Computed values

When LiBiSn2O6 [P4/mmm] is calculated with DFT (LDA), the calculated lowest direct bandgap is 2.474 eV.

We ran DFT (PBE) on Sr₂ZrHfO₆ [Amm2] (remark: doubtful: it includes the strain energy of another functional's geometry) and found that its formation energy from the elements is -3.27 eV/atom.

When Pb2HfTiS6 [Pmm2] (at 4 GPa) is calculated with CHGNet 0.3.0 (machine-learned potential), the atomic volume is 22.7 Å^3/atom.

When NaCl-type lanthanum monotelluride is calculated with DFT (PBEsol), the formation energy from the elements is -1.60 eV/atom. Experimentally, it has a formation enthalpy of -1.447 eV/atom (298 K, Knudsen effusion mass spectrometry).

We ran AM05 on ScTaO4 [P-4m2] (remark: doubtful) and found that its conduction-band effective mass is 0.63 m0.

We ran rSCAN on PdPtGe [Pm] (biaxially strained by +1.6% in the (010) plane) and found that its density of states N(E) averaged over approximately EF ± 0.2 eV is 0.227 states/eV per atom.

When RbAgF3 [Pm-3m] (started as I4/mcm) is calculated with DFT (PBE), the B0 is 56 GPa.

When Al₄P₂AsSb [P-42m] (-3.6% strain applied along the [110] axis) is calculated with DFT (LDA), the E_strained − E_unstrained is 10.67 meV atom⁻¹ and the uniaxial stress (tension positive) is -4.232 GPa.